Simulation summary

HSE06 hybrid DFT run on NTe2O7 in Pnma finished: sizes of the largest moments within atomic spheres (O) = 0.22 μB
r2SCAN meta-GGA run on FeZn2 in I41/amd finished: bulk modulus = 124 GPa
r2SCAN+rVV10 run on VO3 in C2/m finished: net moment = 0.0 μB per atom
HSE06 hybrid DFT run on K2ZnMnCl6 in R-3 finished: calculated least direct gap = 3.80 eV
r2SCAN meta-GGA run on La4PdSn3 in Pmm2 finished: mean Bader basin volume (La) = 26.2 Å³, mean Bader basin volume (Pd) = 31.7 Å³, mean Bader basin volume (Sn) = 36.9 Å³
r2SCAN meta-GGA run on Sr2NiRuIn4 in Amm2 finished: energy of formation = -0.3 eV per atom
r2SCAN meta-GGA run on Pd4GeSi3 in Pm finished: volume = 15 Å³ per atom
r2SCAN meta-GGA run on NiGaAl in Pnma finished: nearest neighbours (Ni–Ga) = 2.39 Å, nearest neighbours (Ni–Al) = 2.41 Å